Relaxed structures from a DFT study of interstitial H near the interface of Si3N4 on Si(111)

They can include metastable forms and reference structures, such as a clean host or a free molecule. Learned potentials proposed many of the starting structures, and made any amorphous part.

A periodic cell (H51N166Si344, charge +1), relaxed in HSE06:
561
Lattice="11.5491 13.3358 0 -11.5491 13.3358 0 -0.9832 0.6514 26.3475" pbc="T T T"
Si -4.109 6.498 0.449
Si 1.61 3.392 0.481
Si -0.399 6.686 0.46
Si 1.612 16.723 0.511
Si -4.115 19.844 0.464
Si -0.402 20.019 0.484
Si 3.617 6.93 0.559
Si 1.785 10.186 0.647
Si 3.616 20.256 0.587
Si -5.855 10.201 0.714
Si 5.694 10.213 0.701
Si -0.331 13.649 0.743
Si 11.224 13.648 0.711
Si -6.266 16.94 0.709
Si 5.287 16.936 0.699
Si 1.787 23.519 0.669
Si -8.06 13.527 0.767
Si 3.496 13.521 0.758
Si -2.224 10.233 0.922
Si -2.224 23.571 0.93
Si -2.189 3.378 0.967
Si -2.204 16.723 1.007
Si 7.484 13.519 1.13
Si 1.649 5.69 1.176
Si -4.062 13.519 1.151
Si 1.647 19.021 1.198
Si -0.227 8.999 1.253
Si -0.228 22.335 1.267
Si -4.066 8.846 1.389
Si 7.477 8.855 1.387
Si 3.69 9.108 1.445
Si -7.858 9.101 1.462
Si -9.974 12.401 1.489
Si -6.084 12.402 1.542
Si 1.579 12.4 1.488
Si 5.468 12.405 1.548
Si -6.105 19.104 1.528
Si 5.455 19.094 1.529
Si -2.212 5.657 1.579
Si -8.062 15.724 1.561
Si 3.496 15.717 1.565
Si -4.286 15.812 1.609
Si 7.275 15.813 1.588
Si -2.221 19.002 1.601
Si -0.216 2.409 1.704
Si -0.223 15.748 1.727
Si -2.119 12.418 1.802
Si 9.432 12.428 1.786
Si 1.669 5.692 3.661
Si -0.225 9.013 3.71
Si 1.671 19.027 3.675
Si -0.224 22.352 3.718
Si -4.098 8.979 3.79
Si 7.445 8.987 3.789
Si 3.636 9.06 3.808
Si 3.639 22.391 3.82
Si -2.196 5.709 3.921
Si -9.919 12.4 3.861
Si -6.066 12.41 3.883
Si 1.631 12.398 3.86
Si 5.484 12.412 3.889
Si -7.995 15.729 3.908
Si 3.56 15.724 3.911
Si -4.164 15.756 3.943
Si 7.391 15.756 3.932
Si -6.041 19.092 3.889
Si -2.2 19.053 3.935
Si 5.516 19.083 3.891
Si -0.244 2.382 4.016
Si -0.245 15.72 4.033
Si -2.125 12.389 4.081
Si 9.425 12.395 4.07
Si 1.694 7.907 4.529
Si 1.695 21.243 4.537
Si -0.231 4.629 4.647
Si 3.566 4.623 4.629
Si -2.148 7.946 4.615
Si -4.128 11.247 4.596
Si -7.978 11.275 4.61
Si 3.571 11.276 4.612
Si 7.423 11.253 4.598
Si 3.571 17.955 4.633
Si -2.152 21.292 4.616
Si -6.021 7.955 4.677
Si 5.522 7.964 4.677
Si -0.215 11.209 4.678
Si -9.878 14.596 4.741
Si -6.066 14.625 4.703
Si -2.219 14.64 4.746
Si 1.674 14.594 4.743
Si 5.491 14.627 4.708
Si 9.332 14.642 4.746
Si -4.136 17.964 4.705
Si -0.233 17.969 4.653
Si 7.422 17.959 4.713
Si -0.216 24.549 4.68
Si 1.687 7.909 6.925
Si 1.689 21.248 6.93
Si -0.263 4.607 7.016
Si -2.176 7.937 6.982
Si -6.035 7.956 7.029
Si 5.507 7.965 7.031
Si -7.963 11.277 6.954
Si -4.143 11.277 6.97
Si -0.239 11.269 7.017
Si 3.585 11.281 6.957
Si 7.408 11.284 6.975
Si -7.968 17.939 7.016
Si -0.265 17.949 7.015
Si 3.586 17.936 7.021
Si -4.119 17.953 7.042
Si -2.179 21.284 6.977
Si -0.237 24.609 7.02
Si -9.876 14.61 7.087
Si -6.044 14.624 7.052
Si -2.218 14.62 7.092
Si 1.675 14.608 7.088
Si 5.511 14.626 7.061
Si 9.333 14.619 7.098
Si 7.438 17.949 7.059
Si 1.685 10.143 7.712
Si -2.202 10.173 7.704
Si -0.244 20.169 7.747
Si -2.199 23.517 7.71
Si 1.687 23.481 7.717
Si 1.65 3.513 7.847
Si -4.117 6.838 7.795
Si -0.239 6.825 7.756
Si 3.598 6.812 7.798
Si -6.055 10.187 7.797
Si 5.493 10.198 7.805
Si -11.814 13.514 7.84
Si -7.943 13.472 7.795
Si -0.267 13.512 7.832
Si 3.609 13.476 7.806
Si -2.202 16.84 7.849
Si 1.647 16.849 7.838
Si 3.602 20.147 7.796
Si -4.119 20.176 7.774
Si -2.195 3.497 7.87
Si -4.148 13.489 7.86
Si 7.404 13.491 7.876
Si -6.025 16.848 7.852
Si 5.528 16.847 7.87
Si -2.207 10.177 10.027
Si 1.68 10.176 10.034
Si -2.205 23.519 10.032
Si 1.685 23.515 10.041
Si -4.144 6.825 10.147
Si -0.243 6.813 10.105
Si -7.923 13.465 10.128
Si 3.624 13.471 10.144
Si -4.146 20.157 10.116
Si -0.254 20.161 10.09
Si 1.639 3.518 10.225
Si 3.616 6.785 10.167
Si -6.06 10.189 10.161
Si 5.486 10.203 10.173
Si -11.808 13.548 10.212
Si -0.266 13.549 10.201
Si -5.99 16.845 10.237
Si -2.227 16.821 10.222
Si 1.625 16.859 10.21
Si 3.616 20.123 10.165
Si -2.215 3.471 10.252
Si -4.156 13.484 10.254
Si 7.394 13.482 10.278
Si 5.56 16.841 10.264
Si -0.261 9.074 10.707
Si -0.258 22.416 10.709
Si 3.552 9.026 10.83
Si -4.11 9.064 10.833
Si -7.943 15.696 10.829
Si 3.588 15.709 10.836
Si -4.112 22.39 10.803
Si 3.555 22.36 10.839
Si -2.203 5.733 10.875
Si -9.856 12.395 10.876
Si -2.183 12.365 10.875
Si 1.685 12.394 10.867
Si 9.372 12.367 10.894
Si -2.206 19.078 10.862
Si 1.675 5.753 11.009
Si 1.662 19.098 10.976
Si -0.283 2.439 11.117
Si -6.08 12.363 11.109
Si 5.464 12.378 11.149
Si -0.305 15.784 11.085
Si -6.006 19.057 11.095
Si 5.533 19.056 11.113
Si -4.113 15.685 11.158
Si 7.439 15.677 11.194
Si -0.291 9.071 12.994
Si -0.288 22.415 12.997
Si 3.466 9.046 13.141
Si -7.939 15.694 13.127
Si 3.552 15.719 13.135
Si -4.172 22.4 13.107
Si -2.208 5.799 13.198
Si -4.157 9.081 13.15
Si -2.176 12.339 13.197
Si 9.383 12.316 13.219
Si 1.661 12.435 13.202
Si -9.87 12.453 13.213
Si -2.215 19.152 13.184
Si 3.471 22.381 13.155
Si 1.763 5.799 13.399
Si 1.73 19.165 13.354
Si -6.147 12.326 13.546
Si -0.347 15.919 13.507
Si -5.958 19.066 13.538
Si -0.294 2.558 13.551
Si 5.389 12.356 13.611
Si -4.087 15.644 13.638
Si 5.565 19.069 13.57
Si 7.466 15.626 13.694
Si -2.194 8.042 13.876
Si -0.21 11.243 13.879
Si -2.196 21.394 13.873
Si -0.178 24.577 13.889
Si -6.114 8.101 14.011
Si 5.424 8.08 13.977
Si -4.103 11.248 14.012
Si 7.439 11.213 13.981
Si -9.867 14.706 14.028
Si 1.59 14.697 13.973
Si 1.519 8.059 14.065
Si -7.905 17.82 14.086
Si 3.565 17.859 14.085
Si 1.521 21.404 14.069
Si -0.266 5.023 14.205
Si -8.147 11.122 14.175
Si 3.389 11.117 14.178
Si -0.276 18.38 14.19
Si -3.934 4.636 14.327
Si -2.03 14.394 14.289
Si 9.583 14.356 14.327
Si -6.224 14.557 14.34
Si -3.917 17.991 14.341
Si 5.256 14.64 14.377
H 7.665 10.853 15.399
H -3.919 11.054 15.482
N -1.883 8.211 15.596
N -6.128 8.728 15.629
N 5.376 8.667 15.603
N 0.145 11.212 15.615
N -1.864 21.571 15.59
N 0.214 24.52 15.617
N -9.573 14.804 15.732
N 1.745 14.828 15.707
N -7.996 17.227 15.692
N 3.311 17.33 15.721
N -0.569 5.858 15.824
N 1.026 8.421 15.785
N -8.513 10.445 15.82
N 3.003 10.435 15.81
H -4.419 15.473 15.805
N -0.55 19.211 15.808
N 1.059 21.74 15.804
N 9.995 13.546 15.876
N -1.706 13.581 15.85
H 7.104 15.124 15.916
H -2.178 9.11 15.963
N -3.448 18.138 16.033
H -2.172 22.461 15.967
N -3.486 4.77 16.057
N -6.75 14.578 16.071
N 4.615 14.824 16.073
H 6.125 8.311 16.191
H -5.299 8.499 16.17
Si -0.431 7.611 16.308
Si 1.328 10.095 16.309
Si -8.184 15.591 16.308
Si 3.081 15.66 16.261
Si -0.424 20.953 16.308
Si 1.375 23.413 16.328
H -9.962 14.111 16.373
H 1.38 14.119 16.353
H -0.333 3.133 16.603
Si 4.307 9.543 16.618
Si -7.208 9.594 16.643
Si -0.589 12.385 16.647
H -0.303 16.495 16.647
Si -1.825 18.344 16.64
Si -1.826 4.997 16.667
H 6.633 13.245 16.677
Si -0.452 25.689 16.676
N -4.364 15.578 16.816
N -1.275 3.373 16.883
N 7.113 15.392 16.896
N -1.262 16.729 16.869
N 7.352 12.613 16.991
Si 8.925 13.248 17.19
Si -2.773 13.376 17.204
Si 7.241 17.112 17.217
N -4.491 13.019 17.278
Si -4.425 17.273 17.266
Si -7.499 17.736 17.283
Si 3.873 17.683 17.299
Si -5.588 14.493 17.38
H 3.252 7.601 17.535
H -3.354 7.885 17.539
H 3.527 12.473 17.549
Si 5.449 15.455 17.471
N 5.537 17.265 17.492
N -5.895 17.946 17.512
H 3.255 21.008 17.512
H -7.984 12.438 17.613
H 2.165 19.152 17.618
H -3.34 21.214 17.551
H 2.022 5.431 17.685
N 5.253 10.522 17.665
N -6.293 10.575 17.706
N -1.875 11.915 17.667
N 0.653 13.049 17.704
N -10.78 13.05 17.716
N -1.709 25.19 17.727
N 3.675 8.488 17.793
N 3.687 21.871 17.81
N -8.266 16.217 17.89
N 3.108 16.213 17.909
N 2.963 5.537 18.043
N -0.699 8.145 18.041
N 0.996 10.392 18.005
Si 6.683 11.402 17.992
N 1.035 23.727 18.03
Si -4.903 11.514 18.054
N 3.035 18.934 18.087
N -0.686 21.495 18.051
N -1.998 5.804 18.172
H -11.133 13.883 18.178
H 0.284 13.852 18.207
N -1.953 19.148 18.159
Si -1.854 2.662 18.319
Si -1.893 16.056 18.3
Si -2.263 7.441 18.4
N 9.392 14.331 18.432
N -2.139 14.38 18.446
Si -2.251 20.771 18.411
N -3.674 10.357 18.534
N -8.278 12.154 18.54
N 3.227 12.154 18.462
N -3.344 3.568 18.641
N -3.634 23.654 18.558
Si -9.936 11.918 18.726
Si 1.565 11.928 18.679
N -3.361 16.955 18.651
H -1.49 18.694 18.935
H -1.547 5.357 18.963
Si 0.101 9.334 19.032
N -6.397 14.771 19.019
Si 0.111 22.677 19.048
Si -2.286 11.216 19.141
Si 4.487 11.194 19.131
N 4.979 14.955 19.119
H 0.179 3.459 19.21
Si -7.05 11.164 19.211
H 0.11 16.926 19.179
Si -2.252 24.528 19.166
Si -7.101 8.408 19.327
Si 4.467 8.401 19.297
N 5.902 12.178 19.311
N -5.412 8.113 19.371
H 7.276 14.346 19.407
N -5.393 21.446 19.384
N -0.583 2.853 19.479
N -5.616 12.07 19.506
H -4.2 14.416 19.548
Si -7.764 15.903 19.453
Si 3.579 15.947 19.535
N -0.587 16.246 19.453
Si -4.19 9.25 19.677
Si -4.161 22.562 19.701
Si 3.106 5.591 19.752
Si 3.073 18.97 19.809
Si 8.636 13.981 19.919
H -9.853 14.989 19.933
N -3.065 7.77 19.993
N -1.188 10.149 20
Si -2.843 14.003 19.952
H 1.422 15.264 19.974
N -3.049 21.092 20.017
N -1.174 23.47 20.04
Si 5.587 13.659 20.078
Si -3.756 4.174 20.165
N -4.969 5.408 20.205
N 3.732 7.145 20.151
N 4.17 9.853 20.241
Si -5.943 13.59 20.176
Si -3.749 17.511 20.186
N 3.708 20.505 20.193
N 1.204 9.007 20.341
N -7.397 9.83 20.293
N -2.934 12.326 20.317
N 8.594 12.313 20.313
N -7.468 17.503 20.279
N 4.007 17.536 20.284
N -4.931 18.747 20.309
N 1.51 11.967 20.409
N 1.204 22.353 20.369
N 1.553 6.118 20.537
Si -4.71 7.005 20.461
N -10.02 11.965 20.455
N -9.077 15.323 20.496
N 2.277 15.367 20.517
Si -4.71 20.344 20.491
N 1.527 19.468 20.568
Si 2.225 7.7 20.828
H -2.466 7.879 20.818
H -2.444 21.189 20.837
N -2.265 4.534 20.913
Si 2.2 21.053 20.876
Si -1.188 3.145 21.043
Si -1.176 16.498 21.029
N -2.258 17.865 20.951
N 9.117 15.156 21.109
N -4.334 9.924 21.214
N 7.219 9.932 21.22
N 4.381 12.953 21.173
N -2.367 15.153 21.166
N -4.766 16.57 21.24
N 6.765 16.602 21.225
Si -6.031 17.747 21.238
Si 5.494 17.761 21.206
N -7.155 12.951 21.265
Si 1.374 10.495 21.354
Si 1.377 23.831 21.394
N 6.559 14.018 21.501
Si -8.758 12.515 21.624
Si 2.776 12.529 21.565
N -4.958 13.986 21.576
Si -3.798 11.54 21.708
Si 7.77 11.532 21.714
N 0.35 3.925 21.781
Si -1.319 10.098 21.777
N 0.34 17.253 21.822
Si -1.314 23.42 21.81
Si 0.69 5.581 21.904
Si 0.667 18.915 21.94
Si 3.785 9.679 22.007
Si -3.927 15.296 21.983
Si 7.589 15.306 21.955
N -5.003 7.335 22.132
Si -7.77 9.657 22.058
Si -9.451 15.303 22.206
Si 2.015 15.31 22.236
N -5.014 20.695 22.161
N 2.756 10.964 22.304
N 2.74 8.292 22.368
N -8.79 10.948 22.355
N 2.719 21.62 22.415
Si -2.109 5.045 22.507
N -0.822 6.199 22.531
Si -4.93 8.962 22.542
N 0.165 10.44 22.508
Si 5.489 13.144 22.492
Si -2.118 18.378 22.542
N -0.836 19.544 22.549
N 0.167 23.764 22.542
N -2.416 11.159 22.592
Si -6.042 13.133 22.575
Si -4.942 22.319 22.553
N -2.405 24.5 22.608
N -1.92 8.692 22.746
N 2.435 13.693 22.724
N -9.104 13.685 22.765
N -1.93 22.032 22.782
N -6.348 18.322 22.882
N 5.192 18.323 22.857
N 5.088 9.581 23.05
N -5.006 11.879 23.002
N 6.543 11.916 22.963
H 2.634 5.512 23.096
N -6.451 9.533 23.073
H 2.607 18.827 23.146
N 0.567 15.243 23.216
N -10.934 15.258 23.174
N 3.308 16.042 23.244
N -1.601 3.565 23.324
N -3.476 5.506 23.313
N 1.714 5.906 23.276
N -8.203 16.034 23.256
N -3.486 18.853 23.337
N 1.69 19.234 23.309
Si -5.078 6.101 23.389
N -1.607 16.948 23.415
Si -5.084 19.451 23.404
Si 0.106 3.522 23.471
Si 0.086 16.855 23.519
N 7.803 15.228 23.647
Si -1.049 7.477 23.652
N -3.734 15.24 23.679
Si -1.065 20.811 23.683
Si 1.993 7.564 23.766
Si -2.628 9.914 23.779
Si 1.971 20.889 23.808
Si -2.636 23.264 23.804
N 4.963 13.906 23.943
Si 5.954 10.689 24.05
N -6.574 13.905 24.013
Si -8.238 14.418 24.03
Si 3.301 14.412 23.999
Si -7.144 17.191 24.013
Si 4.388 17.186 23.995
N 0.439 8.214 24.126
N -4.243 9.52 24.072
Si -5.583 10.643 24.071
N -4.261 22.896 24.078
Si 0.201 9.949 24.167
N 0.423 21.544 24.167
Si 0.194 23.28 24.201
Si 6.348 14.844 24.532
Si -2.42 2.653 24.554
Si -5.187 14.862 24.568
Si -2.428 16.005 24.603
N -1.368 10.161 24.9
Si 0.584 15.041 24.921
Si -10.956 15.05 24.884
N -5.945 16.317 24.89
N 5.591 16.3 24.855
N -1.375 23.507 24.925
Si -3.177 5.701 24.996
H 3.91 8.009 24.969
H -9.521 11.194 24.98
H 2.023 11.213 24.96
Si -3.193 19.039 25.021
H 3.898 21.336 24.989
N 0.617 3.496 25.144
N -4.802 6.442 25.146
N -1.854 6.874 25.125
N 2.976 7.667 25.167
H -6.582 12.241 25.216
H 4.947 12.274 25.209
N 0.633 16.82 25.18
H -5.263 16.988 25.236
H 6.267 16.97 25.217
N -4.812 19.793 25.164
N -1.865 20.207 25.153
N 2.969 20.987 25.195
N -1.194 1.465 25.328
N 1.135 10.836 25.261
H -1.411 11.087 25.304
H -8.159 18.914 25.322
H 3.411 18.922 25.319
N 1.138 24.165 25.285
H -1.413 24.434 25.329
N -6.467 11.241 25.379
N 5.078 11.276 25.368
N -9.384 14.338 25.378
N 2.171 14.319 25.367
N -1.201 14.809 25.369
N -7.664 18.034 25.398
N 3.897 18.036 25.386
N -2.976 4.028 25.564
H -3.876 13.324 25.613
H 7.643 13.301 25.59
N -3.008 17.373 25.607
H -3.399 11.269 25.831
H 8.15 11.267 25.838
N 7.045 14.077 25.84
N -4.471 14.1 25.87
